An ordered monolayer of the phosphonic acid C11H23O3P (R-PO(OH)2 → RPO3H* + ½ H2, R = undec-10-enyl) on (111) face of bare aluminum (coverage 3.63 molecules nm⁻², 1 per surface cell) was studied in optB88-vdW on rev-vdW-DF2 geometries (remark: this kind of calculation missed its lab check; such changes were mostly too negative; noisy by about 0.05 eV; a thicker slab binds a little more weakly), where its coating-induced work function change equals -1.48 eV. Within r2SCAN on HSE06 geometries, Ni substituting for Si in sinoite (Si₂N₂O) (charge 0, spin 2, about C1 symmetry, nucleus: Si with 1 O at 1.61 Å and 3 N at 1.71 to 1.76 Å, 3.1 Å from the atom with the most spin) (remark: the isotropic part lacks core polarization) is found to have a ²⁹Si isotropic hyperfine coupling constant of 6.64 MHz and an A_dip(²⁹Si) (A∥ = A_iso + 2A_dip) of -0.28 MHz. acetic acid adsorbed on hydroxylated monoclinic ZrO2(-111), with 2.3 terminal OH, 2.3 bridging OH and 2.3 H2O per nm² (coverage 0.75 per nm², reacted: split into C2H3O2 (on Zr) and H (on O), 1 O-H bond opened) was studied in RPBE-D3//r2SCAN+rVV10 (remark: not checked against measurements; other products may be lower), where its ΔE_ads, reactive, from the gas phase (exothermic < 0) equals -1.36 eV. Within HSE06 on r2SCAN geometries, an In atom (bonded to 4 O; to 5 O without the defect; 2.51 Å from the defect) at an O vacancy holding two H (charge +2; as one H on metal and a hydroxyl; the missing O was bonded to 3 In and 1 Ga; nearest metals Ga at 1.8 Å, In at 2.2 Å, In at 2.5 Å, In at 2.8 Å and In at 3.6 Å) in amorphous In-Ga-Zn-O (In:Ga:Zn = 10:1:1) (remark: such values missed their lab check, which had only other elements; a learned potential made the glass; includes a lasting rearrangement of the glass) is found to have a QCC C_Q for In-115 of 265 MHz. interstitial O in a non-crystalline In-Ga-Zn mixed oxide (In:Ga:Zn = 1:3:2 by moles of metal) (site mean) was studied in HSE06 (relaxed in HSE06) (remark: a learned potential made the glass; not checked against measurements; it may sooner change its charge at most sites; a lower hop is often missed), where its lowest single-hop barrier (charge 0, the O-O bond passes to another pair of O) equals 1.44 eV. Within r²SCAN, an O atom (bonded to 2 Ga and 1 Zn; 3.05 Å from the defect) at interstitial H (charge -1; as a hydroxyl; nearest metals Zn at 2.2 Å, Zn at 2.4 Å, Zn at 2.5 Å, In at 3.0 Å and In at 3.1 Å) in amorphous In-Ga-Zn oxide (In:Ga:Zn = 3:2:1) (remark: such values missed their lab check; a learned potential made the glass; the structure isn't a minimum in HSE06; it may ionize in a larger cell; metals trap two of the electrons, and in HSE06 such forms are almost never as stable as charge +1) is found to have a NQCC C_Q for ¹⁷O of 5.84 MHz and a quadrupole asymmetry parameter η of 0.20. Within HSE06, Mo substituting for Ga in β-Ga₂O₃ (4-fold O-coordinated Ga site, mean distance 1.84 Å, total magnetic moment 0 μB for q = +3 and 1 μB for q = +2, metastable configuration for q = +2) (remark: such barriers missed their lab check, and real ones can be far lower) is found to have a classical barrier for electron capture at charge state +3 (configuration-coordinate diagram) of 0.39 eV and a non-radiative electron-capture barrier by Marcus theory, starting from charge state +3 of 0.30 eV. The 24 In atoms in amorphous In-Ga-Zn oxide (In:Ga:Zn = 2:1:3) (defect-free, quenched sample 5) was studied in r2SCAN with semicore states (remark: such values missed their lab check, which had only other elements; a learned potential made the glass), where its average magnitude of the ¹¹⁵In quadrupole coupling constant C_Q over all In atoms equals 206 MHz, its site-averaged magnitude of the ¹¹⁵In NMR quadrupolar coupling C_Q (10 sites with 5 O in the first coordination shell) equals 232 MHz and its site-averaged magnitude of the ¹¹⁵In NMR quadrupolar coupling C_Q (12 sites with 6 O in the first coordination shell) equals 175 MHz. Within rev-vdW-DF2, the reaction Al(CH3)3F* + ZrF3* → Al(CH3)2F* + Zr(CH3)F3* on Al-terminated D023-ZrAl3(110) (remark: this method missed its lab check; the saddle is only one stage's, and another may be higher; DFT didn't follow the whole path) is found to have an Ea relative to separately adsorbed reactants of 0.39 eV. Within RPBE//r2SCAN+rVV10, the etch step Cl2(g) → 2 Cl (near the surface, with no covalent bond to it), with none of the surface's bonds parted (the first reaction of Cl2 near the C-C dimer bond of (*C)2(*CH)CH) on H-terminated diamond(100)-(2×1) with one H per dimer atom (cell area 1.01 nm²) (remark: not checked against measurements) is found to have an adsorption energy of the reactant in the initial state, negative when bound of 0.11 eV. Within r2SCAN+rVV10//rev-vdW-DF2, the HF* to F* + H* step over Si-terminated tetragonal MoSi₂(112) pre-covered by F at 16.9 per nm² (A = 1.24 nm²) (remark: the same calculation in rev-vdW-DF2 missed its lab check on clean surfaces' barriers; the layer has a lower arrangement that the search missed; the barrier may be too high, as the path starts above the reactants' lowest state; the surface itself rearranges; the layer rearranges into a higher form than its reference, and a lower one may exist; may include a further rebuilding of the surface) is found to have a transition-state energy referenced to the vapor-phase reactant of 0.62 eV and an ETS(covered) − ETS(clean), both relative to the gas phase of 0.58 eV. Within HSE06, Cd on Ga's site next to Mn on Ga's site in wurtzite GaN in P63mc (charge 0, spin 3/2, about Cs symmetry, nucleus: Mn with 4 N at 1.79 to 1.94 Å, part of the defect and with the most spin) (remark: transition-metal guests' couplings missed their lab check; the orbital term is left out, and may be large) is found to have an isotropic hyperfine constant a of ⁵⁵Mn of -88.6 MHz and an axial hyperfine constant b(⁵⁵Mn) (A∥ = A_iso + 2b) of -42.4 MHz. Within harmonic transition-state theory on r2SCAN+rVV10//rev-vdW-DF2, the reaction TiCpCl3* → TiCpCl2* + Cl* on Si-terminated C54-TiSi2(111) precovered with 5.1 I per nm² (A = 1.36 nm²) (remark: the same calculation in rev-vdW-DF2 missed its lab check on clean surfaces' barriers; any barrier to entering the layer is left out; may be too fast, as any rise to the separated fragments isn't counted) is found to have a log10 of the reactive sticking probability at 300 °C, assuming no blocking by the layer of -5.4. A Cl atom (in CH3AlCl; bonded to Al, and to Si of the surface) of reacted AlMe2Cl (split into CH3AlCl (on Si) and CH3 (on Si)) on clean silicon (111) surface with its 2×2 adatom–rest-atom reconstruction (surface coverage 0.65 nm⁻²) was studied in HSE06 ΔSCF on r2SCAN+rVV10 geometries (remark: not checked against measurements; the real surface's full reconstruction is left out; other products may be lower), where its gas-phase-referenced Cl 2p3/2 CLS (Me2AlCl, Cl bonded to Al) equals -0.70 eV. Within HSE06-D3(BJ)//r2SCAN+rVV10, the reaction SbH3(g) → SbH2* + H* (dissociative adsorption; SbH2 goes to the In atom and H to the As atom) at two bonded surface atoms (bare In and bare As) on bare InAs(110) (surface supercell of 1.57 nm²) (remark: not checked against measurements) is found to have a ΔE_ads before reaction (negative if bound) of -0.81 eV, a reaction energy relative to the separated reactants of -0.80 eV and a reaction energy for the lowest-energy site found, from separated reactants to product of -1.16 eV. Within r2SCAN with half a core hole, an O atom (neighbours Ga at 1.81 Å (which has 4 O), Zn at 2.01 Å (3 O), In at 2.43 Å (6 O), In at 2.51 Å (6 O); 3.15 Å from the defect) at an O vacancy (charge 0; the missing O was bonded to 3 In and 1 Zn; nearest metals In at 1.7 Å, Zn at 1.8 Å, In at 2.1 Å, In at 2.6 Å and Zn at 3.5 Å) in amorphous In-Ga-Zn oxide (In:Ga:Zn = 2:1:2) (remark: such values missed their lab check; a learned potential made the glass) is found to have a defect-induced shift of the same atom's O K-edge onset of -0.19 eV and an O K-edge absorption centroid shift relative to the same atom without the defect of -0.44 eV. Within harmonic transition-state theory on RPBE//rev-vdW-DF2, the reaction Al(CH3)* → Al* + CH3* on Al/Cu-terminated η2-CuAl(001) (axes b < c < a) is found to have a log10 of the forward rate constant in s⁻¹ at 200 °C of 5.2, a log10 of the forward rate constant in s⁻¹ at 300 °C of 6.3, a log10 of the forward rate constant in s⁻¹ at 400 °C of 7.1 and a log10 kb (s⁻¹ per site, unit coverages) at 300 °C of 7.0. wurtzite AlN co-doped with Zn (16.7% of cation sites) and Zr (16.7% of cation sites) ((0001)-oriented film at -3% biaxial strain, single Al₃₂Zn₈Zr₈N₄₈ special quasirandom structure, lowest unconstrained polarization-switching path found for 48 formula units) was studied in PBEsol (remark: not checked against measurements), where its activation barrier for ferroelectric switching equals 62.2 meV per formula unit. Within r2SCAN-D4//rev-vdW-DF2, gaseous InC9H23N2O in the saturated vapor over solid In2(C7H17N2O)2(Me)4 (C7H17N2O has SMILES CN(C)CC([O-])CN(C)C) (molecular crystal, space group P1̄, Z = 1 per primitive cell, ordered model of a disordered crystal) (remark: the same calculation in rev-vdW-DF2 missed its lab check on differences between like compounds; melting and decomposition are ignored; this method overstates metal-organics' vapor pressures, on average over tenfold; a very soft mode may overstate the entropy and pressure) is found to have a mole fraction in the saturated vapor at a total pressure of 1 Torr of 0.0048. The H–Be complex (Hᵢ–Be_B) in BN in F4̄3m (charge 0, Cs symmetry, local vibrational mode: the 2nd highest of 2, a bend or wag of H across its bond to N) was studied in r²SCAN, where its mode kinetic energy fraction on the defect H equals 0.85, its mode kinetic energy fraction on the defect Be equals 0.08, its mode kinetic energy fraction on N at 1.02 Å from the defect's H equals 0.06 and its displacement angle θ relative to ⟨100⟩ (defect H) equals 13 °. F on O's site next to In on Sn's site in rutile SnO2 in P42/mnm (charge +1, spin 1/2, about Cs symmetry, nucleus: Sn with 6 O at 2.01 to 2.18 Å, 2.18 Å from the atom with the most spin) was studied in HSE06 (remark: the isotropic part lacks core polarization), where its smallest-magnitude principal value of the ¹¹⁹Sn hyperfine tensor equals 97.9 MHz, its intermediate-magnitude principal value of the ¹¹⁹Sn hyperfine tensor equals 104 MHz and its largest-magnitude principal value of the ¹¹⁹Sn hyperfine tensor equals 118 MHz. Within r²SCAN, a Si dangling bond (backed by three Si, a centre of the Pb family) near the interface of SiO₂ on (001) silicon (0.9 Å into the Si from interface 1, total charge 0, reaction: Si-H + H2O → Si-OH + H2) (remark: one path at one site in one model; the reactants have a lower arrangement; not checked against measurements) is found to have a forward barrier height of 1.29 eV and a reaction energy, ΔE of -0.68 eV. a polar tetragonal (P4mm) PbTiO₃(001) slab between the (001) faces of two short-circuited iridium electrodes (16 cation layers, TiO₂ below, PbO above, fcc Ir lattice-matched to the film, abrupt interfaces, monodomain, polarization oriented toward the top interface, numbering from the bottom interface (P points away from it)) was studied in r2SCAN+rVV10 (remark: not checked against measurements), where its polar cation–anion off-centring along the film normal in cation layer 13 equals 0.36 Å, its polar cation–anion off-centring along the film normal in cation layer 14 equals 0.51 Å, its polar cation–anion off-centring along the film normal in cation layer 15 equals 0.37 Å and its polar cation–anion off-centring along the film normal in cation layer 16 equals 0.54 Å. A C atom (bonded to 2 H, C and P) of intact adsorbed BuPO3H2 on clean (111) surface of copper (surface coverage 0.67 nm⁻²) was studied in PBEsol ΔSCF on r2SCAN+rVV10 geometries (remark: its lab check passed, but had no case like this), where its C 1s BE (vs. EF, one-point calibration to experiment) equals 285.05 eV. Within PBEsol on r2SCAN+rVV10 geometries, perovskite CaTiO3 with 2 Gd for Ca and 1 Ca vacancy in 8 formula units (lowest arrangement found, stress-free, space group Pm, pseudocubic axes a ≤ b ≤ c) (remark: not checked against measurements) is found to have a mean Z*aa(Ti) of 6.79 e, a mean titanium dynamical effective charge along the b axis of 6.48 e, an avg. Ti Born effective charge (BEC, cc component) of 6.49 e, a mean Z*aa(O) of -3.08 e, a mean oxygen dynamical effective charge along the b axis of -2.99 e and an avg. O Born effective charge (BEC, cc component) of -3.02 e. Within r2SCAN on HSE06 geometries, an O vacancy defect in rutile (TiO₂) (charge 0, spin 1, about C1 symmetry, nucleus: O with 3 Ti at 1.88 to 1.98 Å, 8.35 Å from the atom with the most spin) (remark: in a test radical the isotropic part was over 25% off the all-electron value) is found to have a ¹⁷O hyperfine coupling (Axx + Ayy + Azz)/3 of 2.26 MHz and a ¹⁷O dipolar hyperfine coupling T (A∥ = a_iso + 2T) of -1.25 MHz. The reaction As-As + HCl → As-Cl + H-As of one molecule with one As-As bond in amorphous phase of As₂Se₃ (at a single 2.55 Å bond chosen to give a low transition state, with the attacked As bonded to 2 Se and 1 As and the departing As bonded to 1 Se and 2 As at 85° and 101° to the bond) was studied in r2SCAN on r2SCAN+rVV10 geometries (remark: the same calculation in r2SCAN+rVV10 missed its lab check on reaction energies; a learned potential made the glass), where its ΔrE relative to the infinitely separated molecule and glass, negative if exoergic equals 0.31 eV. Within r²SCAN, an O atom (neighbours Ga at 1.85 Å (which has 4 O), Ga at 1.92 Å (4 O), In at 2.10 Å (6 O); 2.37 Å from the defect) at interstitial H (charge -1; as H on metal; nearest metals Ga at 1.7 Å, Zn at 1.8 Å, Zn at 2.3 Å, Ga at 2.4 Å and Ga at 3.5 Å) in amorphous In-Ga-Zn-O (In:Ga:Zn = 1:1:2) (remark: such values missed their lab check; a learned potential made the glass; usually not the lowest form at this charge) is found to have a NQCC C_Q for ¹⁷O of 5.26 MHz and a quadrupole asymmetry parameter η of 0.41. Within transition-state theory on r2SCAN+rVV10 with PBEsol's prefactor, a single W adatom at a close-packed step of Nb(110) (remark: this method missed its lab check on barriers; the adatom is metastable, as it's lower once it enters or rearranges the surface; the program warned about an electronic state; the slab's magnetism may be an artefact; the prefactor is assumed, and may be tenfold off; only a scale, as the barrier is under 3 kT) is found to have a push-out rate per path for descending the step at 25 °C of 9.5e+10 s⁻¹, a push-out rate per path for descending the step at 100 °C of 1.6e+11 s⁻¹, a push-out rate per path for descending the step at 250 °C of 3e+11 s⁻¹ and a push-out rate per path for descending the step at 400 °C of 4.3e+11 s⁻¹. An In atom (bonded to 5 O; to 4 O without the defect; 3.41 Å from the defect) at an O vacancy with one H 3.4 Å away (charge -1; as H on metal; the missing O was bonded to 3 In and 1 Zn; the metals nearest to the vacant site are Zn at 1.6 Å, In at 1.9 Å, In at 1.9 Å, In at 2.8 Å and In at 3.4 Å) in amorphous In-Zn oxide (In:Zn = 1:1) was studied in HSE06 on r2SCAN geometries (remark: such values missed their lab check, which had only other elements; a learned potential made the glass; it may ionize in a larger cell; metals trap two of the electrons, and in HSE06 such forms are almost never as stable as charge +1), where its QCC C_Q for In-115 equals -190 MHz. Within PBEsol ΔSCF on r2SCAN+rVV10 geometries, a Mg atom (in C5H5Mg; bonded to 5 C, and to Si of the surface) of the adsorbed product of the step Si-H* + MgCp2 → Si-Mg(C5H5)* + CpH on dimerized (100) surface of Si₀.₅Ge₀.₅ with (2×1) periodicity and one hydrogen atom adsorbed on each dimer atom (surface coverage 0.82 nm⁻²) (remark: its lab check passed, but had no case like this; one random arrangement of the alloy; its calibration, in a metal, may not carry over; the product may have lower forms) is found to have a BE(Mg 2p3/2) relative to E_vac of the surface prior to adsorption (single-line experimental calibration) of 55.13 eV. Within rev-vdW-DF2//r2SCAN+rVV10, the reaction Mn(Me2amd)2* → Mn vacancy + Mn(Me2amd)2(g) (Me2amd = N,N'-dimethylacetamidinate) at a top Mn atom (originally bonded to 5 Cl) on MnCl₂ (101̄4) (cell area 1.58 nm²) (remark: not checked against measurements) is found to have an energy cost of releasing the etch product from the surface into the gas phase of 2.40 eV.